Computed values

formula	symmetry	system	theory	remark	result	expt.
NbWZr2S8	P3m1, #156	pressure: 1.5 GPa	rVV10	-	average volume per atom 20.4 Å³ per atom	-
B-tantalum pentoxide	C2/c, #15	(001) in-plane biaxial strain of +1.5%, no out-of-plane cell relaxation	PBEsol	-	energy relative to the unstrained structure 4.891 meV atom⁻¹; mean biaxial stress (tension positive) 5.029 GPa	-
rhombohedral S	R-3	-	DD-r2SCANH	-	strong-absorption onset (α = 10 μm⁻¹) 4.920 eV; reflectivity R(λ = 589 nm) 15.27 %; n at 589 nm 2.283; imaginary refractive index (589 nm) 0.000; n at 193 nm 2.564; imaginary refractive index (193 nm) 1.427	S (α, orthorhombic, Fddd): refractive index 2.0377 (at 589 nm, orthorhombic)
CuGeSiP3	Cm, #8	(100) biaxial strain, ε = -2.25%	r²SCAN	-	a-axis lattice constant 6.568 angstrom; unit-cell edge length b 10.96 angstrom; unit-cell parameter c 6.314 angstrom; D_calc 3.977 g/cm^3; mean distance to the closest neighbouring atom 2.220 angstrom; minimum first-shell distance around Ge 2.250 angstrom	-
WAs	Pnma, #62	-	PET-OMAD-S (machine-learned potential)	-	average volume per atom 16.0 Å³ per atom	-
K7In5Sb4O16	P2, #3	-	HSE06	doubtful	hole effective mass (harmonic mean over directions) 1.025 m_e	-
ScTiPbN	P-3m1, #164	P-3m1 configuration, 0% heteroatomic pairs	TM	-	average DOS within approximately ±0.4 eV of the Fermi level 0.489 states/eV per atom	-
ordered CsAl0.5Ga0.5C2O6	P-1, #2	+2% strain along [100], no Poisson relaxation	mBJ	-	calculated bandgap energy 6.31 eV	-
GaAlBSb3	Cc, #9	P1 configuration, 71% heteroatomic pairs	r²SCAN	-	calculated bandgap energy 0.79 eV	-
C5N4	R3c	+4.5% shear strain between [1-100] and [11-20]	r2SCAN+D3(BJ)	doubtful	hole effective mass (harmonic mean over directions) 2.706 m_e	-
ordered Sc2Ta0.5Nb0.5Co3	I4/mmm, #139	-	PBEsol	-	polycrystalline transverse sound velocity 2.732 km s⁻¹; Debye temperature (elastic) 373.3 K	-
Li2TaO3	Immm, #71	-	MACE-MPA-0 (machine-learned potential)	without LO-TO splitting	ω_max(Γ) 564 cm⁻¹	-
KB2SbO6	R-3, #148	-	optB88-vdW	-	calculated direct gap Eg,dir 3.276 eV	-
SnBeS2	R-3m, #166	pressure: 1.5 GPa	r²SCAN	-	a-axis lattice constant 3.561 angstrom; unit-cell parameter c 19.22 angstrom; D_calc 4.528 g/cm^3; mean distance to the closest neighbouring atom 2.505 angstrom	-
TiZrCN	P4mm, #99	-	OFR2	-	reflectivity R(λ = 589 nm) 33.88 %; n at 589 nm 2.412; imaginary refractive index (589 nm) 1.717; n at 193 nm 2.018; imaginary refractive index (193 nm) 1.973	-
chromium sulfide chloride	P3m1, #156	pressure: 2 GPa	r2SCAN+rVV10	-	average volume per atom 18.6 Å³ per atom	-